Calculated properties

At the PBE level, NiRu$_3$Si$_8$ [#221] shows a mean atomic volume of 14.7 Å³/atom.